Simulation summary

rhombohedral TaTiCN (R3m); DFT (LDA); density of states within about 0.2 eV of the Fermi level 0.339 states/eV per atom; mean Fermi velocity 6.518 10⁵ m/s
TiZrC (R-3m); HISS; density of states within about 0.2 eV of the Fermi level 0.430 states/eV per atom